LuRu$_2$Zr in Fm-3m was studied in r2SCAN, where its calculated density equals 11.01 g cm⁻³, its energy relative to competing phases equals -3 meV/atom, its cohesive energy equals 6.28 eV/atom and its density of states at the Fermi level equals 0.39 per eV per atom.